Calculated properties

Task: estimate the HSEsol result for Ba2Mg3Zn in R-3m, rhombohedral.
Answer: lowest optical phonon at the zone centre (negative if imaginary) 64.94 cm⁻¹